## zinc blende Al0.75Sc0.25N with Ca on 4.17% of the cation sites and Si on 4.17% of the cation sites, stress-free, one quasi-random Al32Sc12Si2Ca2N48 cell
r²SCAN+rVV10 results
effective CN of Si: 4.0
mean interatomic distance from Si to its bonded neighbors: 1.790 Å
effective CN of N: 3.7
mean interatomic distance from N to its bonded neighbors: 1.934 Å